{"compound": "tetragonal bismuth(III) oxyiodide", "space_group": "P4/nmm", "system": "valence-band holes", "method": "HSE06 with spin–orbit coupling", "Seebeck coefficient α for a doping density of 1e+18/cm³ at 900 K [μV/K]": 807, "Seebeck coefficient α for a doping density of 1e+19/cm³ at 900 K [μV/K]": 609, "Seebeck coefficient α for a doping density of 1e+20/cm³ at 900 K [μV/K]": 411, "Seebeck coefficient α for a doping density of 1e+21/cm³ at 900 K [μV/K]": 216}
{"compound": "monoclinic Se2 Sn1 Sr1", "space_group": "Cm", "system": "n-type carriers", "method": "HSE06 with spin–orbit coupling", "Seebeck coefficient α for a doping density of 1e+18/cm³ at 900 K [μV/K]": -336, "Seebeck coefficient α for a doping density of 1e+19/cm³ at 900 K [μV/K]": -322, "Seebeck coefficient α for a doping density of 1e+20/cm³ at 900 K [μV/K]": -155}
{"compound": "CaSO4", "space_group": "P6222", "system": "electrons", "method": "r2SCAN with spin–orbit coupling", "Seebeck coefficient α for a doping density of 1e+18/cm³ at 900 K [μV/K]": -582, "Seebeck coefficient α for a doping density of 1e+19/cm³ at 900 K [μV/K]": -384, "Seebeck coefficient α for a doping density of 1e+20/cm³ at 900 K [μV/K]": -196, "Seebeck coefficient α for a doping density of 1e+21/cm³ at 900 K [μV/K]": -60}
{"compound": "CaBiO3", "space_group": "R3", "system": "electrons", "method": "r2SCAN with spin–orbit coupling", "Seebeck coefficient α for a doping density of 1e+18/cm³ at 900 K [μV/K]": -809, "Seebeck coefficient α for a doping density of 1e+19/cm³ at 900 K [μV/K]": -610, "Seebeck coefficient α for a doping density of 1e+20/cm³ at 900 K [μV/K]": -412, "Seebeck coefficient α for a doping density of 1e+21/cm³ at 900 K [μV/K]": -209}
{"compound": "NZP-type calcium titanium phosphate", "system": "n-type carriers", "method": "HSE06 with spin–orbit coupling", "remark": "The electrons are so heavy that they may hop rather than move in bands, which the calculation assumes", "Seebeck coefficient α for a doping density of 1e+18/cm³ at 900 K [μV/K]": -877, "Seebeck coefficient α for a doping density of 1e+19/cm³ at 900 K [μV/K]": -678, "Seebeck coefficient α for a doping density of 1e+20/cm³ at 900 K [μV/K]": -480, "Seebeck coefficient α for a doping density of 1e+21/cm³ at 900 K [μV/K]": -282}
{"compound": "triclinic lithium cadmium borate", "space_group": "P1̄", "system": "n-type carriers", "method": "r2SCAN with spin–orbit coupling", "Seebeck coefficient α for a doping density of 1e+18/cm³ at 900 K [μV/K]": -544, "Seebeck coefficient α for a doping density of 1e+19/cm³ at 900 K [μV/K]": -347, "Seebeck coefficient α for a doping density of 1e+20/cm³ at 900 K [μV/K]": -164}
{"compound": "Ga3BN4", "space_group": "Cm", "system": "electrons", "method": "r2SCAN with spin–orbit coupling", "Seebeck coefficient α for a doping density of 1e+18/cm³ at 900 K [μV/K]": -474, "Seebeck coefficient α for a doping density of 1e+19/cm³ at 900 K [μV/K]": -280, "Seebeck coefficient α for a doping density of 1e+20/cm³ at 900 K [μV/K]": -114}
{"compound": "rhombohedral Ca1 N2 Sn1", "space_group": "R3̄m", "system": "n-type carriers", "method": "HSE06 with spin–orbit coupling", "Seebeck coefficient α for a doping density of 1e+18/cm³ at 900 K [μV/K]": -435, "Seebeck coefficient α for a doping density of 1e+19/cm³ at 900 K [μV/K]": -242, "Seebeck coefficient α for a doping density of 1e+20/cm³ at 900 K [μV/K]": -89}
{"compound": "Sr3Lu2O6", "space_group": "I4/mmm", "system": "holes", "method": "r2SCAN with spin–orbit coupling", "Seebeck coefficient α for a doping density of 1e+18/cm³ at 900 K [μV/K]": 801, "Seebeck coefficient α for a doping density of 1e+19/cm³ at 900 K [μV/K]": 603, "Seebeck coefficient α for a doping density of 1e+20/cm³ at 900 K [μV/K]": 405, "Seebeck coefficient α for a doping density of 1e+21/cm³ at 900 K [μV/K]": 211}
{"compound": "FePTe", "space_group": "P21/c", "system": "electrons", "method": "r2SCAN with spin–orbit coupling", "remark": "The undoped crystal's own electrons and holes change the coefficient by 10 μV/K or more up to 10¹⁹ per cm³ at 900 K, and the second set's often at heavier doping and lower temperature too. Those values hang on the gap, and on giving electrons and holes the same relaxation time. r2SCAN usually makes a gap too narrow", "Seebeck coefficient α for a doping density of 1e+18/cm³ at 900 K [μV/K]": -397, "Seebeck coefficient α for a doping density of 1e+19/cm³ at 900 K [μV/K]": -610, "Seebeck coefficient α for a doping density of 1e+20/cm³ at 900 K [μV/K]": -460, "Seebeck coefficient α for a doping density of 1e+21/cm³ at 900 K [μV/K]": -263}
{"compound": "tetragonal Bi1 O8 V2 Y1", "space_group": "I4̄m2", "system": "n-type carriers", "method": "HSE06 with spin–orbit coupling", "Seebeck coefficient α for a doping density of 1e+18/cm³ at 900 K [μV/K]": -773, "Seebeck coefficient α for a doping density of 1e+19/cm³ at 900 K [μV/K]": -574, "Seebeck coefficient α for a doping density of 1e+20/cm³ at 900 K [μV/K]": -376, "Seebeck coefficient α for a doping density of 1e+21/cm³ at 900 K [μV/K]": -180}
{"compound": "Li5SbO5", "space_group": "C2/m", "system": "holes", "method": "r2SCAN with spin–orbit coupling", "Seebeck coefficient α for a doping density of 1e+18/cm³ at 900 K [μV/K]": 866, "Seebeck coefficient α for a doping density of 1e+19/cm³ at 900 K [μV/K]": 668, "Seebeck coefficient α for a doping density of 1e+20/cm³ at 900 K [μV/K]": 470, "Seebeck coefficient α for a doping density of 1e+21/cm³ at 900 K [μV/K]": 273}
{"compound": "Cu2CdGeTe4", "space_group": "I-42m", "system": "electrons", "method": "HSE06 with spin–orbit coupling", "Seebeck coefficient α for a doping density of 1e+18/cm³ at 900 K [μV/K]": -162, "Seebeck coefficient α for a doping density of 1e+19/cm³ at 900 K [μV/K]": -305, "Seebeck coefficient α for a doping density of 1e+20/cm³ at 900 K [μV/K]": -158, "Seebeck coefficient α for a doping density of 1e+21/cm³ at 900 K [μV/K]": -54}
{"compound": "monoclinic Bi1 F7 Sr1", "space_group": "P2₁/m", "system": "n-type carriers", "method": "r2SCAN with spin–orbit coupling", "Seebeck coefficient α for a doping density of 1e+18/cm³ at 900 K [μV/K]": -633, "Seebeck coefficient α for a doping density of 1e+19/cm³ at 900 K [μV/K]": -435, "Seebeck coefficient α for a doping density of 1e+20/cm³ at 900 K [μV/K]": -243, "Seebeck coefficient α for a doping density of 1e+21/cm³ at 900 K [μV/K]": -81}
{"compound": "Ba2Sc2(B2O5)(BO3)2", "space_group": "C2/c", "system": "electrons", "method": "r2SCAN with spin–orbit coupling", "Seebeck coefficient α for a doping density of 1e+18/cm³ at 900 K [μV/K]": -711, "Seebeck coefficient α for a doping density of 1e+19/cm³ at 900 K [μV/K]": -513, "Seebeck coefficient α for a doping density of 1e+20/cm³ at 900 K [μV/K]": -313, "Seebeck coefficient α for a doping density of 1e+21/cm³ at 900 K [μV/K]": -105}
{"compound": "monoclinic F1 O3 V1 Zn1", "space_group": "P2₁/m", "system": "valence-band holes", "method": "HSE06 with spin–orbit coupling", "Seebeck coefficient α for a doping density of 1e+18/cm³ at 900 K [μV/K]": 897, "Seebeck coefficient α for a doping density of 1e+19/cm³ at 900 K [μV/K]": 699, "Seebeck coefficient α for a doping density of 1e+20/cm³ at 900 K [μV/K]": 501, "Seebeck coefficient α for a doping density of 1e+21/cm³ at 900 K [μV/K]": 302}
{"compound": "Na2SO4", "space_group": "Cmcm", "system": "electrons", "method": "r2SCAN with spin–orbit coupling", "Seebeck coefficient α for a doping density of 1e+18/cm³ at 900 K [μV/K]": -554, "Seebeck coefficient α for a doping density of 1e+19/cm³ at 900 K [μV/K]": -357, "Seebeck coefficient α for a doping density of 1e+20/cm³ at 900 K [μV/K]": -172}
{"compound": "K3ReO2(CN)4", "space_group": "P-1", "system": "electrons", "method": "r2SCAN with spin–orbit coupling", "remark": "The electrons are so heavy that they may hop rather than move in bands, which the calculation assumes", "Seebeck coefficient α for a doping density of 1e+18/cm³ at 900 K [μV/K]": -779, "Seebeck coefficient α for a doping density of 1e+19/cm³ at 900 K [μV/K]": -580, "Seebeck coefficient α for a doping density of 1e+20/cm³ at 900 K [μV/K]": -381, "Seebeck coefficient α for a doping density of 1e+21/cm³ at 900 K [μV/K]": -175}
{"compound": "cubic O8 Sn1 Sr6", "space_group": "Fm3̄m", "system": "n-type carriers", "method": "HSE06 with spin–orbit coupling", "Seebeck coefficient α for a doping density of 1e+18/cm³ at 900 K [μV/K]": -520, "Seebeck coefficient α for a doping density of 1e+19/cm³ at 900 K [μV/K]": -323, "Seebeck coefficient α for a doping density of 1e+20/cm³ at 900 K [μV/K]": -144}
{"compound": "orthorhombic Cd1 Cs1 La1 Te3", "space_group": "Cmcm", "system": "valence-band holes", "method": "r2SCAN with spin–orbit coupling", "Seebeck coefficient α for a doping density of 1e+18/cm³ at 900 K [μV/K]": 670, "Seebeck coefficient α for a doping density of 1e+19/cm³ at 900 K [μV/K]": 472, "Seebeck coefficient α for a doping density of 1e+20/cm³ at 900 K [μV/K]": 279, "Seebeck coefficient α for a doping density of 1e+21/cm³ at 900 K [μV/K]": 111}
{"compound": "CsNdS2", "space_group": "R-3m", "system": "electrons", "method": "r2SCAN with spin–orbit coupling", "Seebeck coefficient α for a doping density of 1e+18/cm³ at 900 K [μV/K]": -666, "Seebeck coefficient α for a doping density of 1e+19/cm³ at 900 K [μV/K]": -468, "Seebeck coefficient α for a doping density of 1e+20/cm³ at 900 K [μV/K]": -273, "Seebeck coefficient α for a doping density of 1e+21/cm³ at 900 K [μV/K]": -107}
{"compound": "cubic dipotassium monosulfide", "space_group": "Fm3̄m", "system": "valence-band holes", "method": "r2SCAN with spin–orbit coupling", "remark": "The holes are so heavy that they may hop rather than move in bands, which the calculation assumes", "Seebeck coefficient α for a doping density of 1e+18/cm³ at 900 K [μV/K]": 953, "Seebeck coefficient α for a doping density of 1e+19/cm³ at 900 K [μV/K]": 754, "Seebeck coefficient α for a doping density of 1e+20/cm³ at 900 K [μV/K]": 556, "Seebeck coefficient α for a doping density of 1e+21/cm³ at 900 K [μV/K]": 357}
{"compound": "orthorhombic Al1 La3 Mg1 O8 Sr1", "space_group": "Amm2", "system": "n-type carriers", "method": "r2SCAN with spin–orbit coupling", "Seebeck coefficient α for a doping density of 1e+18/cm³ at 900 K [μV/K]": -574, "Seebeck coefficient α for a doping density of 1e+19/cm³ at 900 K [μV/K]": -377, "Seebeck coefficient α for a doping density of 1e+20/cm³ at 900 K [μV/K]": -189, "Seebeck coefficient α for a doping density of 1e+21/cm³ at 900 K [μV/K]": -56}
{"compound": "CaTa4O11", "space_group": "P6322", "system": "holes", "method": "HSE06 with spin–orbit coupling", "Seebeck coefficient α for a doping density of 1e+18/cm³ at 900 K [μV/K]": 775, "Seebeck coefficient α for a doping density of 1e+19/cm³ at 900 K [μV/K]": 577, "Seebeck coefficient α for a doping density of 1e+20/cm³ at 900 K [μV/K]": 381, "Seebeck coefficient α for a doping density of 1e+21/cm³ at 900 K [μV/K]": 200}